Simulation summary

YHfNO$_2$ (space group I2$_1$2$_1$2$_1$) (20 GPa) was studied in DSH, where its calculated electronic band gap equals 4.25 eV.

Within LDA, Ta$_2$Ir$_2$Al (space group P4/mbm) is found to have a calculated electronic band gap of 0.00 eV.

Within HSE12, Li5MnPt6 (space group Immm) (on the lattice of Mg5MnPt6) is found to have a calculated electronic band gap of 0.00 eV.

Sr2ZrPbO6 (space group C2/m) was studied in TM, where its calculated electronic band gap equals 2.38 eV.